| compound | symmetry | system | theory | remark | result |
|---|---|---|---|---|---|
| CrMnPGe | Cm | -3% uniaxial strain along [100], other dimensions held | PBEsol | doubtful | mean distance to the nearest neighbour 2.301 Å; shortest distance from Mn to its first shell of neighbours 2.242 Å; longest distance from Mn to its first shell of neighbours 2.464 Å |
| MgCo₃O₄ | P2/m, no. 10 | -3.6% [010] uniaxial strain, lateral dimensions fixed | PBEsol | - | mean distance to the nearest neighbour 2.037 Å; shortest distance from Mg to its first shell of neighbours 2.049 Å; longest distance from Mg to its first shell of neighbours 2.070 Å |
| AgZn | Pm3̄m, no. 221 | cell parameters taken from AgCd | PBEsol | - | mean distance to the nearest neighbour 2.868 Å; mean distance from the Zn site to its 8 nearest neighbours 2.868 Å |
| PbP | - | sheet | PBEsol | - | mean distance to the nearest neighbour 2.626 Å; height between the outermost atoms 5.882 Å; lattice constant a 4.063 Å; lattice constant b 23.98 Å; mean distance from the Pb site to its 4 nearest neighbours 2.725 Å |
| Na₂NiAlF₇ weberite | - | [100]–[001] shear strain: +1.2% | PBEsol | - | mean distance to the nearest neighbour 1.935 Å; shortest distance from Ni to its first shell of neighbours 1.966 Å; longest distance from Ni to its first shell of neighbours 1.984 Å |
| ZnTiCSe | R3m, no. 160 | cell parameters taken from ZnTiCS | PBE | - | mean distance to the nearest neighbour 2.054 Å; mean distance from the Se site to its 4 nearest neighbours 2.486 Å |
| SnAl₂ | Immm, no. 71 | cell parameters taken from GaAl₂ | PBE | - | mean distance to the nearest neighbour 2.791 Å; mean distance from the Sn site to its 12 nearest neighbours 2.900 Å |
| ReO3-type MoO₃ | Pm3̄m, no. 221 | cell parameters taken from ReO₃ | r2SCAN | - | mean distance to the nearest neighbour 1.883 Å; mean distance from the Mo site to its 6 nearest neighbours 1.883 Å |
| WO3 | Cmcm | +1.5% shear strain between [001] and [100] | PBE | - | mean distance to the nearest neighbour 1.823 Å; shortest distance from O to its first shell of neighbours 1.794 Å; longest distance from O to its first shell of neighbours 1.911 Å |
| BaSrZr2O6 | Pmm2 | +3% uniaxial strain along [001], other dimensions held | PBEsol | - | mean distance to the nearest neighbour 2.194 Å; shortest distance from O to its first shell of neighbours 2.029 Å; longest distance from O to its first shell of neighbours 2.270 Å |
| LaTeCl | P4/nmm, no. 129 | -3.6% [110] uniaxial strain, lateral dimensions fixed | r2SCAN | - | mean distance to the nearest neighbour 3.089 Å; shortest distance from Cl to its first shell of neighbours 3.000 Å; longest distance from Cl to its first shell of neighbours 3.223 Å |
| HfSiO₄ | I4̄m2, no. 119 | cell parameters taken from HfTiO₄ | PBE | - | mean distance to the nearest neighbour 1.911 Å; mean distance from the Si site to its 6 nearest neighbours 1.926 Å |
| Ba2LaNbO6 | C2/m | -3% biaxial strain in the (001) plane, other dimensions held | PBEsol | - | mean distance to the nearest neighbour 2.138 Å; shortest distance from O to its first shell of neighbours 1.971 Å; longest distance from O to its first shell of neighbours 1.976 Å |
| Hf₅CN₄ | R3̄m, no. 166 | biaxially strained by -3.6% in the (0001) plane, cell otherwise fixed | PBEsol | - | mean distance to the nearest neighbour 2.199 Å; shortest distance from C to its first shell of neighbours 2.204 Å; longest distance from C to its first shell of neighbours 2.204 Å |
| Zn₃O₄ | Fd3̄m, no. 227 | biaxially strained by +2.4% in the (111) plane, cell otherwise fixed | PBEsol | - | mean distance to the nearest neighbour 2.001 Å; shortest distance from Zn to its first shell of neighbours 1.968 Å; longest distance from Zn to its first shell of neighbours 2.065 Å |
| Ba₂FeNbO₆ | P4/mmm, no. 123 | biaxially strained by +3% in the (001) plane, cell otherwise fixed | PBEsol | not the ground state | mean distance to the nearest neighbour 2.171 Å; shortest distance from Fe to its first shell of neighbours 2.055 Å; longest distance from Fe to its first shell of neighbours 2.173 Å |